First-principles data

[ωB97M-V/SMD//B3LYP-D4] solution-phase oxidation by HO2⁻ of the Si–Si linkage in Si(SiH3)2(OH)–SiH3 (a cluster mimicking silicon, with water as solvent), 1 further explicit water, etchant at 1 mol/L, multistep oxidation (remark: this method missed its lab check; the vibrations don't confirm a saddle; with so few waters the separated reactants lie too high, so the etchant seems too reactive): electronic energy of the second transition state relative to the separated reactants (Si-O forms, Si-Si breaks, O-O breaks and H transfer) = -55.5 kJ/mol
[ωB97M-V/SMD//B3LYP-D4] the aqueous oxidation of the Ga-N bond of GaCl2(H2O)-NH2 (a cluster model of GaN) by H2O2, 3 further explicit waters, etchant at 1 mol/L, multistep oxidation (remark: this method missed its lab check; probably too high, as this functional overestimates saddles with a long O-O bond; includes the metal's uptake of water; the metal may hold too few waters): electronic energy of the second transition state relative to the separated reactants (Ga-O forms, N-O forms, Ga-N breaks and O-O breaks) = 112.4 kJ/mol
[ωB97M-V/SMD//B3LYP-D4] the aqueous cleavage of the Si-N bond of Si(OH)3-NHSi(OH)3 (a cluster model of silicon nitride) by water (helped by H3PO4), 3 further explicit waters, etchant at 1 mol/L, associative path (remark: this method missed its lab check; a structure keeps a stray imaginary mode): electronic energy of the second transition state relative to the separated reactants (Si-N breaks and H transfer) = -36.5 kJ/mol
[ωB97M-V/SMD//B3LYP-D4] reaction in water in which HO2⁻ oxidizes the Si-H bond of Si(GeH3)(SiH3)2-H (a molecular model of SiGe), 3 further explicit waters, etchant at 1 mol/L, multistep oxidation (remark: this method missed its lab check; probably too high, as this functional overestimates saddles with a long O-O bond): electronic energy of the second transition state relative to the separated reactants (H-O forms, Si-H breaks and O-O breaks) = 45.3 kJ/mol
[ωB97M-V/SMD//B3LYP-D4] aqueous oxidation of the Si-C bond of Si(OH)3-CH3 (a cluster model of a low-k organosilicate) by HO2⁻, 3 further explicit waters, etchant at 1 mol/L, multistep oxidation (remark: this method missed its lab check; probably too high, as this functional overestimates saddles with a long O-O bond): electronic energy of the second transition state relative to the separated reactants (C-O forms, Si-C breaks, O-O breaks and H transfer) = 53.1 kJ/mol
[ωB97M-V/SMD//B3LYP-D4] Ge-H oxidation of Ge(OH)3-H by HO2⁻(aq), 3 further explicit waters, etchant at 1 mol/L, multistep oxidation (remark: this method missed its lab check; probably too high, as this functional overestimates saddles with a long O-O bond): electronic energy of the second transition state relative to the separated reactants (H-O forms, Ge-H breaks and O-O breaks) = 33.5 kJ/mol
[ωB97M-V/SMD//B3LYP-D4] wet-etch step in which HCl in water breaks the Ge-O bond of the SiGe cluster model GeH2(SiH3)-OH, 3 further explicit waters, etchant at 1 mol/L, its parts already together, associative path (remark: this method missed its lab check; no saddle was found, so a constrained structure stands in for it): electronic energy of the second transition state relative to the separated reactants (Ge-O breaks) = -49.3 kJ/mol
[ωB97M-V/SMD//B3LYP-D4] wet-etch step in which aqueous OH⁻ and N(CH3)4⁺ together break the Si-Ge bond of the SiGe model SiH2(GeH3)-GeH3, 3 further explicit waters, etchant at 1 mol/L, its parts already together, associative path (remark: this method missed its lab check; no saddle was found, so a constrained structure stands in for it): electronic energy of the second transition state relative to the separated reactants (Si-Ge breaks) = -34.6 kJ/mol
[ωB97M-V/SMD//B3LYP-D4] Si-Br bond breaking in SiH3-Br (etchant: HF, solvent: water), 3 further explicit waters, etchant at 1 mol/L, associative path (remark: this method missed its lab check; no saddle was found, so a constrained structure stands in for it): electronic energy of the second transition state relative to the separated reactants (Si-Br breaks) = -25.3 kJ/mol
[ωB97M-V/SMD//B3LYP-D4] the aqueous oxidation of the Si-C bond of SiF3-CH3 (a cluster model of a low-k organosilicate) by H2O2 with F⁻, 3 further explicit waters, etchant at 1 mol/L, its parts already together, multistep oxidation (remark: this method missed its lab check; probably too high, as this functional overestimates saddles with a long O-O bond): electronic energy of the second transition state relative to the separated reactants (Si-O forms, C-O forms, Si-C breaks, O-O breaks and H transfer) = 81.9 kJ/mol
[ωB97M-V/SMD//B3LYP-D4] Ge–S bond oxidation in GeH2(OH)-SGeH3 (GeS2 cluster model) by aqueous Br2, 3 further explicit waters, etchant at 1 mol/L, multistep oxidation (remark: this method missed its lab check; the vibrations don't confirm a saddle): electronic energy of the second transition state relative to the separated reactants (Ge-O forms and Ge-S breaks) = -33.5 kJ/mol
[ωB97M-V/SMD//B3LYP-D4] Ga–Sb bond oxidation in Ga(OH)2(H2O)-SbH2 (GaSb cluster model) by aqueous H2O2, 3 further explicit waters, etchant at 1 mol/L, multistep oxidation (remark: this method missed its lab check; probably too high, as this functional overestimates saddles with a long O-O bond; includes the metal's uptake of water; the metal may hold too few waters): electronic energy of the second transition state relative to the separated reactants (Ga-O forms, Sb-O forms, Ga-Sb breaks and O-O breaks) = 46.6 kJ/mol
[ωB97M-V/SMD//B3LYP-D4] Si–C bond cleavage in Si(OH)3-CH2SiH3 (SiC or SiCO cluster model) via acid hydrolysis with H3O⁺ in water, 2 further explicit waters, etchant at 1 mol/L, dissociative path (remark: this method missed its lab check; no saddle was found, so a constrained structure stands in for it; probably too high, as the hydronium must stay beside the bond): electronic energy of the second transition state relative to the separated reactants (Si-C breaks) = 96.1 kJ/mol
[ωB97M-V/SMD//B3LYP-D4] B–O bond scission by F⁻(aq) in the B(OH)F–OSi(OH)3 cluster model of borosilicate glass, 3 further explicit waters, etchant at 1 mol/L, associative path (remark: this method missed its lab check; no saddle was found, so a constrained structure stands in for it): electronic energy of the second transition state relative to the separated reactants (B-O breaks) = -1.5 kJ/mol
[ωB97M-V/SMD//B3LYP-D4] the aqueous cleavage of the Ge-H bond of Ge(GeH3)2F-H (a cluster model of germanium) by OH⁻, 3 further explicit waters, etchant at 1 mol/L, associative path (remark: this method missed its lab check; no saddle was found, so a constrained structure stands in for it): electronic energy of the second transition state relative to the separated reactants (Ge-H breaks) = 33.1 kJ/mol
[ωB97M-V/SMD//B3LYP-D4] reaction SiH2(GeH3)-GeH3 + HO2⁻ (aq, Si-Ge cleavage, anion O-O bond kept, SiGe cluster model), 3 further explicit waters, etchant at 1 mol/L, associative path (remark: this method missed its lab check; no saddle was found, so a constrained structure stands in for it): electronic energy of the second transition state relative to the separated reactants (Si-Ge breaks) = -12.9 kJ/mol